When Rh2O3(II)-type diiron trioxide (T = 300 K) is calculated with r²SCAN+U, the frequency ω at which the normalized cumulative κL of 100 nm grains reaches 50% is 107 cm⁻¹ and the frequency ω at which the normalized cumulative κL of 100 nm grains reaches 90% is 256 cm⁻¹.
We ran r²SCAN and r²SCAN+rVV10 on tetragonal Ca4Sb2Te in I-42d, tetragonal and found that its optical permittivity ε_opt is 8.80, its ε_ion is 8.18, its refractive index is 2.97, its birefringence Δn is 0.022, its optical reflectivity at photon energies below Eg is 0.246 and its high-frequency polarizability α∞ is 36.2 Å³ per formula unit.
When electrons in Sr4SnSe5 in I4 is calculated with r²SCAN with spin–orbit coupling, the Seebeck coefficient at 600 K and a carrier concentration of 1e+18 cm⁻³ is -678 uV/K, the Seebeck coefficient at 600 K and a carrier concentration of 1e+19 cm⁻³ is -480 uV/K, the Seebeck coefficient at 600 K and a carrier concentration of 1e+20 cm⁻³ is -280 uV/K and the Seebeck coefficient at 600 K and a carrier concentration of 1e+21 cm⁻³ is -78 uV/K.
When electrons in Ge8Te7Se in R3m is calculated with r²SCAN with spin–orbit coupling (remark: The undoped crystal's own electrons and holes change the coefficient by 10 μV/K or more up to 10¹⁹ per cm³ at 600 K and up to 10¹⁹ at 900 K, and the second set's often at heavier doping and lower temperature too. Those values, of which some even have their sign reversed, hang on the gap, and on giving electrons and holes the same relaxation time. r2SCAN usually makes a gap too narrow. HSE06 gives these bands a gap of 0.52 eV), the Seebeck coefficient at 900 K and a carrier concentration of 1e+18 cm⁻³ is 75 uV/K, the Seebeck coefficient at 900 K and a carrier concentration of 1e+19 cm⁻³ is -129 uV/K, the Seebeck coefficient at 900 K and a carrier concentration of 1e+20 cm⁻³ is -249 uV/K and the Seebeck coefficient at 900 K and a carrier concentration of 1e+21 cm⁻³ is -156 uV/K.
We ran r²SCAN+U on cubic Ba2FeLaO6 in Fm-3m, cubic and found that its Ba RMS displacement per axis at 0 K is 0.039 Å, its La RMS displacement per axis at 0 K is 0.031 Å, its Fe RMS displacement per axis at 0 K is 0.034 Å and its O RMS displacement per axis at 0 K is 0.064 Å.
When Cu2GaAlS4 in I-4 (at 300 K) is calculated with r2SCAN, the 50% thermal conductivity accumulation frequency is 35 cm⁻¹ and the 90% thermal conductivity accumulation frequency is 63 cm⁻¹.
We ran HSE06 with spin–orbit coupling on monoclinic osmium disilicide (OsSi2) in C2/m, monoclinic and found that its intrinsic electron or hole concentration at 300 K is 4.3e+17 cm⁻³, its intrinsic electron or hole concentration at 600 K is 1.2e+19 cm⁻³ and its intrinsic electron or hole concentration at 900 K is 4.4e+19 cm⁻³.
When tetragonal Cu6S8TaV in P-4m2, tetragonal (T = 600 K) is calculated with r2SCAN, the median free path ℓ of the phonons that carry heat is 41 nm, the median vg (heat carriers) is 2.1 km s⁻¹ and the median τ of heat-carrying phonons is 14 ps.